First-principles data

Ba4Nb7O15 in P4/mmm by r²SCAN, for the best-conducting or the mean polarisation (remark: above a zero of ε1 at 1.46 eV that is too damped to count) → lowest plasmon energy for the most conductive or the average polarisation 13.45 eV